Ti2CN (space group I41/amd), Cl bound to the C vacancy, Cl next to 6 Ti and 5 N and 7 C, one N atom moved from its own site to a site of C by r2SCAN -> net Bader charge of chlorine -0.86 e, Cl Bader volume 15.2 Å³
clean α-Al2O3(0001), Cl atom (bonded to Al of the surface; one of 2 alike) of reacted SiCl2 (split into Si (on O) and 2 × Cl (on Al)), coverage 0.73 per nm² by r2SCAN on r2SCAN+rVV10 geometries (remark: other products may be lower) -> ground-state Bader charge of Cl -0.82 e, Bader charge of Cl with the core hole (hole charge included) 0.03 e, extra electrons in the adsorbate's Bader volumes with the core hole relative to the ground state (overestimate of charge transfer) 0.15, full span of initial-state Cl 2p3/2 XPS shifts within the set of like atoms (highest − lowest) 0.09 eV
clean (-111)-oriented monoclinic ZrO2 surface, Cl atom (in Cl5W; bonded to W; Cl-W 2.27 Å; one of 2 alike) of reacted WCl6 (split into Cl5W (on O and Zr) and Cl (on Zr)), coverage 0.75 per nm² by r2SCAN on r2SCAN+rVV10 geometries (remark: other products may be lower) -> ground-state Bader charge of Cl -0.41 e, full span of initial-state Cl 2p3/2 XPS shifts within the set of like atoms (highest − lowest) 0.19 eV
(0001)-oriented hexagonal La2O3 with a hydroxylated surface carrying 10.0 OH sites per nm², Cl atom (in Cl2HSi; bonded to Si; accepting an H bond from O; one of 2 alike) of reacted SiHCl3 (split into Cl2HSi (on O) and Cl (on La)), coverage 0.83 per nm² by r2SCAN on r2SCAN+rVV10 geometries (remark: one of several forms of this termination; the surface is metastable, as it has a lower form; other products may be lower; a little less sure, as it converged slowly) -> Bader charge of Cl with the core hole (hole charge included) 0.01 e, extra electrons in the adsorbate's Bader volumes with the core hole relative to the ground state (overestimate of charge transfer) 0.17
bare Pd(111), Cl atom (in ClSi; bonded to Si) of reacted Si2Cl6 (split into Cl3Si (on Pd), 2 × Cl (on Pd) and ClSi (on Pd)), coverage 0.95 per nm² by r2SCAN on r2SCAN+rVV10 geometries (remark: other products may be lower) -> ground-state Bader charge of Cl -0.71 e, Bader charge of Cl with the core hole (hole charge included) -0.05 e, extra electrons in the adsorbate's Bader volumes with the core hole relative to the ground state (overestimate of charge transfer) 0.98
Si(100)-(2×1):H with H–Si–Si–H dimers, Cl atom (in Cl2OV; bonded to V; one of 2 alike) of the adsorbed product of the step Si-H* + VOCl3 → Si-VOCl2* + HCl, coverage 0.85 per nm² by r2SCAN on r2SCAN+rVV10 geometries (remark: the product may have lower forms) -> ground-state Bader charge of Cl -0.52 e
hydroxylated w-ZnO(0001) with a bridging OH coverage of 5.6 nm⁻², Cl atom (bonded to Hf, and to Zn of the surface; one of 3 alike) of intact adsorbed HfCl4, coverage 0.92 per nm² by r2SCAN on r2SCAN+rVV10 geometries (remark: the slab has an unscreened polarization field; a bond of the surface opens) -> ground-state Bader charge of Cl -0.67 e, Bader charge of Cl with the core hole (hole charge included) 0.03 e, extra electrons in the adsorbate's Bader volumes with the core hole relative to the ground state (overestimate of charge transfer) 0.20, full span of initial-state Cl 2p3/2 XPS shifts within the set of like atoms (highest − lowest) 0.29 eV
adsorbate-free Al (111) facet, Cl atom (bonded to Al of the surface) of the adsorbed product of the step TaCl5 → TaCl4* + Cl*, coverage 0.91 per nm² by r2SCAN on r2SCAN+rVV10 geometries (remark: the product may have lower forms) -> ground-state Bader charge of Cl -0.82 e, Bader charge of Cl with the core hole (hole charge included) -0.09 e, extra electrons in the adsorbate's Bader volumes with the core hole relative to the ground state (overestimate of charge transfer) 0.44
ruthenium (space group P63/mmc), single Cl atom in the ruthenium vacancy (V_Ru), shifted away from the vacancy centre,, 96-site supercell by r2SCAN -> net Bader charge of chlorine -0.47 e, shortest Cl-Ru interatomic distance 2.30 Å, Cl off-site displacement 0.55 Å, number of nearest neighbors of the Cl atom 3, trace of the relaxation volume tensor 4.3 Å³, lowest principal component of the defect's elastic dipole 8.0 eV
clean (001)-oriented monoclinic HfO2 surface, Cl atom (in ClF; bonded to F, and to O of the surface) of reacted ClF3 (split into ClF (on O) and 2 × F (on Hf)), coverage 0.95 per nm² by r2SCAN on r2SCAN+rVV10 geometries (remark: the surface is metastable, as it has a lower form; other products may be lower) -> ground-state Bader charge of Cl 1.12 e
bare bixbyite In2O3(111), Cl atom (in Cl3Hf; bonded to Hf, and to In of the surface; one of 2 alike) of reacted HfCl4 (split into Cl3Hf (on In and O) and Cl (on In)), coverage 0.56 per nm² by r2SCAN on r2SCAN+rVV10 geometries (remark: other products may be lower) -> ground-state Bader charge of Cl -0.65 e, Bader charge of Cl with the core hole (hole charge included) 0.05 e, extra electrons in the adsorbate's Bader volumes with the core hole relative to the ground state (overestimate of charge transfer) 0.25, full span of initial-state Cl 2p3/2 XPS shifts within the set of like atoms (highest − lowest) 0.28 eV
pristine TiN(100), Cl atom (bonded to W, and to Ti of the surface; Cl-W 2.56 Å, Cl-surface Ti 2.45 Å) of intact adsorbed WOCl4, coverage 0.86 per nm² by r2SCAN on r2SCAN+rVV10 geometries -> ground-state Bader charge of Cl -0.67 e, Bader charge of Cl with the core hole (hole charge included) -0.04 e, extra electrons in the adsorbate's Bader volumes with the core hole relative to the ground state (overestimate of charge transfer) 0.64
zinc-blende ZnSe (space group F-43m), defect pair of the hydrogen interstitial and chlorine on the selenium site (H_i–Cl_Se), charge 0, atom: Cl with 4 Zn at 2.37 to 2.94 Å, part of the defect by r2SCAN -> ground-state Bader charge of Cl -0.68 e
TaN(100) (cubic, clean, distorted), Cl atom (in ClSn; bonded to Sn, and to Ta of the surface) of reacted SnCl4 (split into Cl2Sn (on Ta) and 2 × Cl (on Ta)), coverage 0.65 per nm² by r2SCAN on r2SCAN+rVV10 geometries (remark: the thin slab distorts; the surface is metastable, as it has a lower form; other products may be lower) -> ground-state Bader charge of Cl -0.66 e, Bader charge of Cl with the core hole (hole charge included) -0.03 e, extra electrons in the adsorbate's Bader volumes with the core hole relative to the ground state (overestimate of charge transfer) 0.55
pristine AlN(10-10), Cl atom (in Cl4Ta; bonded to Ta, and to Al of the surface; one of 3 alike) of reacted TaCl5 (split into Cl4Ta (on Al and N) and Cl (on Al)), coverage 1.08 per nm² by r2SCAN on r2SCAN+rVV10 geometries (remark: other products may be lower) -> ground-state Bader charge of Cl -0.74 e, Bader charge of Cl with the core hole (hole charge included) -0.03 e, extra electrons in the adsorbate's Bader volumes with the core hole relative to the ground state (overestimate of charge transfer) 0.21, full span of initial-state Cl 2p3/2 XPS shifts within the set of like atoms (highest − lowest) 0.13 eV
β-Si3N4 (0001) facet functionalized with NH2 at 6.0/nm² and NH at 6.0/nm², Cl atom (in Cl5H5HfN3Si2; bonded to Si; Cl-Si 2.35 Å) of the adsorbed product of the step Hf-N-H* + Si2Cl6 → Hf-N-Si(SiCl3)Cl2* + HCl (earlier: HfCl4 binds at N-H and loses Cl as HCl, then NH3 replaces the grafted group's Cl with NH2, releasing HCl (three times); SiCl3 = trichlorosilyl), coverage 0.67 per nm² by r2SCAN on r2SCAN+rVV10 geometries (remark: the product may have lower forms) -> ground-state Bader charge of Cl -0.76 e, Bader charge of Cl with the core hole (hole charge included) -0.01 e, extra electrons in the adsorbate's Bader volumes with the core hole relative to the ground state (overestimate of charge transfer) 0.11
p(2×1)-O/W(110) (0.5 ML, threefold hollow), Cl atom (in ClMoO2; bonded to Mo) of the adsorbed product of the step MoO2Cl2 → MoO2Cl* + Cl*, coverage 0.88 per nm² by r2SCAN on r2SCAN+rVV10 geometries (remark: the product may have lower forms) -> ground-state Bader charge of Cl -0.50 e, Bader charge of Cl with the core hole (hole charge included) 0.04 e, extra electrons in the adsorbate's Bader volumes with the core hole relative to the ground state (overestimate of charge transfer) 0.78
titanium disilicide (space group Cmcm), chlorine hopping between interstitial positions, on the way Cl takes a site of Si and pushes that atom out, at the highest saddle for diffusion within the (010) plane, Cl next to 4 Si and 1 Ti, host Si displaced off the lattice sites by r2SCAN -> net Bader charge of chlorine -1.15 e, Cl Bader volume 16.0 Å³
one chlorine atom introduced into the amorphous W2C structure, in one cell, at the most stable site, with nearby atoms W 2.38, W 2.44, W 2.47, W 2.82, W 3.04, W 3.04 Å away by r2SCAN (remark: a most stable site has a host atom moved to another place, and a lower one may have been missed; a learned potential made the glass) -> QTAIM charge on Cl -0.69 e, estimated partial volume per Cl atom 17.1 Å³, maximum host-atom displacement (W atom) 2.31 Å
hydroxylated anatase TiO2(001) slab with 4.7 terminally bound OH per nm² of surface, Cl atom (in ClHOTi; bonded to Ti) of the adsorbed product of the step (O)2TiCl2* + H2O → (O)2TiCl(OH)* + HCl (earlier: TiCl4 binds at O-H and loses Cl as HCl, then the grafted group loses Cl as HCl to another O-H), coverage 0.78 per nm² by r2SCAN on r2SCAN+rVV10 geometries (remark: the real surface's full reconstruction is left out; the product may have lower forms) -> ground-state Bader charge of Cl -0.60 e, Bader charge of Cl with the core hole (hole charge included) 0.10 e, extra electrons in the adsorbate's Bader volumes with the core hole relative to the ground state (overestimate of charge transfer) 0.27
clean β-Ga2O3(010) surface, Cl atom (bonded to 2 Ga of the surface) of reacted Cl2 (split into Cl (on O) and Cl (on Ga)), coverage 0.73 per nm² by r2SCAN on r2SCAN+rVV10 geometries (remark: the surface is metastable, as it has a lower form; other products may be lower) -> ground-state Bader charge of Cl -0.55 e, Bader charge of Cl with the core hole (hole charge included) 0.10 e, extra electrons in the adsorbate's Bader volumes with the core hole relative to the ground state (overestimate of charge transfer) 0.33
pristine In0.5Ga0.5As(110), Cl atom (bonded to In of the surface) of reacted Cl2 (split into Cl (on In) and Cl (on As)), coverage 0.69 per nm² by r2SCAN on r2SCAN+rVV10 geometries (remark: the alloy is an ordered stand-in; other products may be lower) -> ground-state Bader charge of Cl -0.62 e, Bader charge of Cl with the core hole (hole charge included) 0.06 e, extra electrons in the adsorbate's Bader volumes with the core hole relative to the ground state (overestimate of charge transfer) 0.29